DFT results

compound; system; theory; remark; result
gaseous SeMe(SMe)⁺; doublet, cation of: (methanethiolato)(methyl)selenium; ωB97X-D3(BJ); -; zero-point energy EZP 2.103 eV
gaseous GaMe2(O2CH)⁺; doublet, cation of: (formato)dimethylgallium; ωB97X-D3(BJ); -; zero-point energy EZP 2.571 eV
gaseous InCl2(OH); name: dichloro(hydroxo)indium; ωB97X-D3(BJ); -; "zero-point energy EZP 0.422 eV; minimum harmonic frequency ω_min 90 cm^-1; harmonic wavenumber of the highest-frequency mode 3887 cm^-1"
gaseous Zn(NiPr2); name: (diisopropylamido)zinc; ωB97X-D3(BJ); -; zero-point energy EZP 5.295 eV
gaseous TiCl2(OH)2⁺; doublet, cation of: dichlorodihydroxotitanium; ωB97X-D3(BJ); -; "zero-point energy EZP 0.779 eV; minimum harmonic frequency ω_min 114 cm^-1; harmonic wavenumber of the highest-frequency mode 3858 cm^-1"
gaseous ZnMe(OPh)⁻; doublet, anion of: methyl(phenoxo)zinc; ωB97X-D3(BJ); -; zero-point energy EZP 3.488 eV
gaseous AcOMe; name: methyl acetate; ωB97X-D3(BJ); -; zero-point energy EZP 2.462 eV
gaseous PbCl4⁺; doublet, cation of: lead tetrachloride; ωB97X-D3(BJ); -; "zero-point energy EZP 0.117 eV; minimum harmonic frequency ω_min 70 cm^-1; harmonic wavenumber of the highest-frequency mode 423 cm^-1"
gaseous Ga(NMe2)3⁻; doublet, anion of: tris(dimethylamido)gallium; ωB97X-D3(BJ); -; zero-point energy EZP 6.614 eV
gaseous WF6(PMe3); name: hexafluoro(trimethylphosphine)tungsten; ωB97X-D3(BJ); -; zero-point energy EZP 3.572 eV
gaseous GeMeI2; name: diiodo(methyl)germanium; ωB97X-D3(BJ); -; "zero-point energy EZP 1.040 eV; minimum harmonic frequency ω_min 68 cm^-1; harmonic wavenumber of the highest-frequency mode 3182 cm^-1"
gaseous BCl2(NEt2)⁻; doublet, anion of: dichloro(diethylamino)borane; ωB97X-D3(BJ); the ion is at best metastable; zero-point energy EZP 3.945 eV
gaseous Ru(CO)(CNMe); name: carbonyl(methyl isocyanide)ruthenium; ωB97X-D3(BJ); a ground state's spin is unsure; zero-point energy EZP 1.525 eV
gaseous BHF⁺; singlet, cation of: fluorohydridoboron; ωB97X-D3(BJ); -; zero-point energy EZP 0.370 eV
gaseous RuH(CO)3; name: tricarbonylhydridoruthenium; ωB97X-D3(BJ); -; "zero-point energy EZP 0.864 eV; minimum harmonic frequency ω_min 73 cm^-1; harmonic wavenumber of the highest-frequency mode 2223 cm^-1"
gaseous SiH2(NMe2)⁺; singlet, cation of: (dimethylamido)dihydridosilicon; ωB97X-D3(BJ); -; zero-point energy EZP 2.747 eV
gaseous AcOEt; name: ethyl acetate; ωB97X-D3(BJ); -; zero-point energy EZP 3.236 eV
gaseous HfBr(NMe2)3; name: bromotris(dimethylamido)hafnium; ωB97X-D3(BJ); -; zero-point energy EZP 6.715 eV
gaseous Al(OH2)⁻; singlet, rearranged, anion of: aquaaluminium; ωB97X-D3(BJ); -; zero-point energy EZP 0.491 eV
gaseous PH(NH2)⁺; singlet, cation of: amidohydridophosphorus; ωB97X-D3(BJ); -; "zero-point energy EZP 0.990 eV; minimum harmonic frequency ω_min 833 cm^-1; harmonic wavenumber of the highest-frequency mode 3601 cm^-1"
gaseous Ti(OiPr)2⁺; doublet, cation of: diisopropoxotitanium; ωB97X-D3(BJ); -; zero-point energy EZP 5.381 eV
gaseous SnH2(NH3)⁻; doublet, in loosely held pieces, anion of: amminedihydridotin; ωB97X-D3(BJ); -; "zero-point energy EZP 1.242 eV; minimum harmonic frequency ω_min 50 cm^-1; harmonic wavenumber of the highest-frequency mode 3586 cm^-1"
gaseous WCl4(NH2); name: amidotetrachlorotungsten; ωB97X-D3(BJ); -; "zero-point energy EZP 0.881 eV; minimum harmonic frequency ω_min 82 cm^-1; harmonic wavenumber of the highest-frequency mode 3667 cm^-1"
gaseous TaOCl2; name: dichlorooxotantalum; ωB97X-D3(BJ); -; zero-point energy EZP 0.138 eV
gaseous Y(iPr-fmd)2; name: bis(N,N'-diisopropylformamidinato)yttrium; ωB97X-D3(BJ); -; zero-point energy EZP 11.816 eV
gaseous MgH(tBu); name: (tert-butyl)hydridomagnesium; ωB97X-D3(BJ); -; zero-point energy EZP 3.407 eV
gaseous V(NH2)3; name: triamidovanadium; ωB97X-D3(BJ); -; zero-point energy EZP 2.030 eV
gaseous PHBr⁺; singlet, cation of: bromohydridophosphorus; ωB97X-D3(BJ); -; zero-point energy EZP 0.241 eV
gaseous MoH(CO)3⁻; singlet, anion of: tricarbonylhydridomolybdenum; ωB97X-D3(BJ); -; "zero-point energy EZP 0.803 eV; minimum harmonic frequency ω_min 89 cm^-1; harmonic wavenumber of the highest-frequency mode 2009 cm^-1"
gaseous Rh(NH2)2; name: diamidorhodium; ωB97X-D3(BJ); -; "zero-point energy EZP 1.407 eV; minimum harmonic frequency ω_min 122 cm^-1; harmonic wavenumber of the highest-frequency mode 3615 cm^-1"
gaseous ScH(vinyl)2; name: hydridodivinylscandium; ωB97X-D3(BJ); -; zero-point energy EZP 2.366 eV
gaseous Ru(EtCp)Me(CO)2; name: dicarbonyl(ethylcyclopentadienyl)(methyl)ruthenium; ωB97X-D3(BJ); -; zero-point energy EZP 5.374 eV